r²SCAN+SOC run on PdIrLa₄Te₂ in P2/m, Te_Ir⁰ center, 32-atom cell, from the pure elements (remark: doubtful: it includes the strain energy of another functional's geometry) finished: defect formation enthalpy ΔH_f = -2.1 eV
DFT-PBEsol run on ordered In₀.₅Ga₀.₂₅Al₀.₂₅P in Pm, v_Ga⁰ center (site 1 of 2), 32-atom cell, from the pure elements finished: defect formation enthalpy ΔH_f = 4.1 eV